Simulation summary

We ran MACE-MPA-0 (machine-learned potential) on Au2CaO4 [No. 88] and found that its highest Gamma-point phonon wavenumber of the calculated cell is 563.6 cm^-1.

We ran MACE-MPA-0 (machine-learned potential) on Hg2STe [No. 31] and found that its highest Gamma-point phonon wavenumber of the calculated cell is 224.6 cm^-1.

We ran DFT-PBE on Al2AsP [No. 115] and found that its highest Gamma-point phonon wavenumber of the calculated cell is 402.7 cm^-1 and its ΔE_mix vs. F-43m AlAs and F-43m AlP is 8.070 meV atom⁻¹.

When Sn4SiCGe4 [No. 44] is calculated with PET-OMat-S (machine-learned potential), the highest Gamma-point phonon wavenumber of the calculated cell is 497.8 cm^-1.

When gallium selenide [No. 8] is calculated with PBE+D3(BJ), the highest Gamma-point phonon wavenumber of the calculated cell is 302.4 cm^-1.

We ran BLYP on Ti4CaSrBa2O12 [No. 139] and found that its highest Gamma-point phonon wavenumber of the calculated cell is 757.9 cm^-1.

We ran SevenNet-0 (machine-learned potential) on La2B3C [Amm2] and found that its highest Gamma-point phonon wavenumber of the calculated cell is 1403 cm^-1.

We ran GFN1-xTB (tight binding) on Si5Ge3 [No. 215] and found that its highest Gamma-point phonon wavenumber of the calculated cell is 411.9 cm^-1 and its mixing energy relative to Ge and Si in the Fd-3m structure is -67.58 meV atom⁻¹.

We ran DFT-PBEsol on GaAl3P2As2 [No. 6] and found that its highest Gamma-point phonon wavenumber of the calculated cell is 424.1 cm^-1 and its ΔE_mix vs. Pmc21 Al2PAs and Pmc21 Ga2PAs is 1.888 meV atom⁻¹.

When AlInN2 [No. 156] is calculated with PET-OMat-S (machine-learned potential), the highest Gamma-point phonon wavenumber of the calculated cell is 693.9 cm^-1.

We ran PBEsol+D3(BJ) on luzonite AlGa3As4 [P-43m] and found that its highest Gamma-point phonon wavenumber of the calculated cell is 371.1 cm^-1 and its ΔE_mix vs. F-43m GaAs and F-43m AlAs is 2.878 meV atom⁻¹.

When Ti4N4SO [No. 8] is calculated with DFT-PBE, the highest Gamma-point phonon wavenumber of the calculated cell is 837.5 cm^-1.